At the SevenNet-l3i5+D3(BJ) (machine-learned potential) level, ordered Ga0.2Al0.8As0.8P0.2 (No. 82) shows a bulk modulus of 77 GPa.
At the rev-vdW-DF2 level, GeS (No. 160) shows a bulk modulus of 44 GPa. When GeS (alpha-SnS type, Pnma) is measured, the bulk modulus is 40.7 GPa.
At the DFT (PBE) level, Pb3CdS4 (lead cadmium sulfide) (No. 166) shows a bulk modulus of 57 GPa.
According to PET-OMat-S+D3(BJ) (machine-learned potential), TlGa3Ge4Te4 (No. 8) has a bulk modulus of 32 GPa.
At the Stillinger-Weber (force field) level, ordered CdSe0.5Te0.375S0.125 (No. 160) shows a bulk modulus of 49 GPa.
At the MACE-MPA-0 (machine-learned potential) level, Y4O4TeSe (Cmmm) shows a bulk modulus of 71 GPa.
According to PET-OMAD-S (machine-learned potential), Na4TlCl4Br (No. 166) has a bulk modulus of 23 GPa.
At the PET-MAD-S 1.6+D3(BJ) (machine-learned potential) level, TiAsCl (No. 156) shows a bulk modulus of 40 GPa.